Calculated properties

CuBiO2 (space group P21/m)
functional: MACE-MPA-0+D3(BJ) (machine-learned potential)
polycrystalline shear modulus in the Voigt-Reuss-Hill approximation: 20.14 GPa
Hill Young's modulus E_H: 53.71 GPa
ν_H: 0.333
longitudinal wave speed c_L in a polycrystal: 3.196 km s⁻¹
v_t (polycrystal): 1.599 km s⁻¹
Debye characteristic temperature from elastic data: 211.7 K

Ca3Au2Cd2Sb4 (space group P-3m1)
functional: MACE-MPA-0 (machine-learned potential)
polycrystalline shear modulus in the Voigt-Reuss-Hill approximation: 19.28 GPa
Hill Young's modulus E_H: 50.50 GPa
elastic constant C11: 88.81 GPa
elastic constant C12: 44.95 GPa
elastic constant C13: 23.13 GPa
elastic constant C33: 56.78 GPa